Calculated properties

Calculations on an O atom (neighbours In at 2.09 Å (which has 5 O), In at 2.09 Å (5 O), Zn at 2.17 Å (5 O), In at 2.39 Å (7 O)) in a-InGaZnO (In:Ga:Zn = 3:2:1) (no defects, quench #6, broadening = 1 eV, energy calibrated to expt. ZnO peak) with r2SCAN with half a core hole (remark: not checked against measurements; a learned potential made the glass) yield an O K-edge XANES peak height (absolute cross section, peak 1 of 5) of 1.12 Mb, a cross section at the 2nd of 5 maxima in the O K-edge NEXAFS of 1.01 Mb, a σ_abs at the 3rd of 5 O K-edge peaks of 0.62 Mb, an oxygen K-edge X-ray absorption cross section at peak 4 of 5 of 0.63 Mb and an oxygen K-edge X-ray absorption cross section at peak 5 of 5 of 0.52 Mb.

With r2SCAN ΔSCF on r2SCAN+rVV10 geometries, we obtain for a surface Ti atom (bonded to 5 O, and to I of the adsorbate; 1.6 Å below the adsorbate-free surface's top heavy atom; one of 3 alike) beside intact adsorbed HfI4 on hydroxylated anatase TiO2(001) at a terminal OH coverage of 4.7 nm⁻² (adsorption density 0.78 nm⁻²) (remark: its lab check passed, but had no case like this; the real surface's full reconstruction is left out; its calibration, in a metal, may not carry over; less sure, as electrons probably drifted into a level that the hole pulls down; less sure for a transition metal in a compound) a Ti 2p3/2 core ionization energy (relative to the vacuum level of the surface with no adsorbate, calibrated using one experimental peak) of 463.07 eV.

Calculations on the recoil ejection of Cl from the surface of chlorinated monoclinic-phase HfO2(-111), 2.3 nm⁻² terminal Cl plus 6.9 nm⁻² bridging Cl (kicked atom Cl, the highest in the slab, with 1 Cl-Hf bond to the surface, launched at 50° to the outward surface normal, azimuth random among open directions, cell area 1.31 nm², 0 K) with PBEsol on r2SCAN geometries (remark: not checked against measurements) yield a ΔE for removal of neutral Cl to infinity (all atoms frozen) of 5.28 eV.

With RPBE ΔSCF on r2SCAN+rVV10 geometries, we obtain for an S atom (in a molecule with no bond to the surface; bonded to H and C) of intact adsorbed HexSH on Ru(0001), with a full layer of H in fcc hollows (coverage 0.99 per nm²) (remark: its lab check passed, but had no case like this) a BE(S 2p3/2) relative to the Fermi edge with single-line experimental calibration of 162.88 eV.